Calculated properties

Compound & Symmetry & System & Method & Remark & Surface energy σ [J m-2] \\
\hline
(100)-oriented CaZn$_{2}$AlSi surface & I$\bar{4}$m2 & 10.0 Å thick & rev-vdW-DF2 & doubtful: it includes the strain energy of another functional's geometry & 1.02 \\
(100)-oriented TaWMo surface & Fmm2 & 7.9 Å thick & EAM (force field) & - & 2.62 \\
(11$\bar{2}$0)-oriented PtCu$_{2}$ surface & P$\bar{3}$m1 & 4.0 Å thick & DFT (PBEsol) & - & 2.15 \\
(101)-oriented W$_{5}$Mo surface & P4/mmm & 12.0 Å thick & hybrid DFT (HSE06) & doubtful: it includes the strain energy of another functional's geometry & 4.20 \\
(10$\bar{1}$1)-oriented LiSnAs surface & R$\bar{3}$m & 10.8 Å thick & PET-OMat-S (machine-learned potential) & - & 0.30 \\
(010)-oriented Cd$_{3}$Se$_{2}$Te surface & Imm2 & 19.8 Å thick & PET-OMat-S (machine-learned potential) & - & 0.27 \\
(100)-oriented Ba$_{4}$Sr$_{3}$Ca$_{2}$ surface & C2/m & 9.0 Å thick & r2SCAN+SOC & - & 0.42 \\
(010)-oriented Zr$_{2}$IrZn surface & P2$_{1}$/m & 8.6 Å thick & DFT (PBEsol) & - & 1.94 \\
(010)-oriented SnZrS$_{3}$ surface & Pnma & 7.4 Å thick & DFT-LDA & doubtful: it includes the strain energy of another functional's geometry & 0.63 \\
(100)-oriented Ba$_{3}$Pd$_{7}$In$_{2}$ surface & C2/m & 4.7 Å thick & DFT (r2SCAN) & - & 0.81 \\
(10$\bar{1}$1)-oriented α-B surface & - & 4.0 Å thick & DFT (r2SCAN) & - & 2.40 \\
ErIr2Si2 & I4/mmm & (100) surface, 4.0 Å film & r2SCAN+SOC & doubtful: it includes the strain energy of another functional's geometry & 2.10 \\
(100)-oriented Pt$_{2}$AuAg$_{8}$ surface & C2/m & 14.0 Å thick & PET-OMat-S (machine-learned potential) & - & 1.34 \\
(11$\bar{2}$0)-oriented Nb$_{2}$V$_{2}$CN$_{3}$ surface & P3m1 & 4.3 Å thick & DFT (PBEsol) & - & 2.94 \\
Pd2Ge & I4/mmm & (101) surface, 13.3 Å film & SevenNet-0 (machine-learned potential) & doubtful & 0.96 \\
(100)-oriented Na$_{2}$PtS$_{2}$ surface & Immm & 10.6 Å thick & DFT (PBEsol) & - & 1.27 \\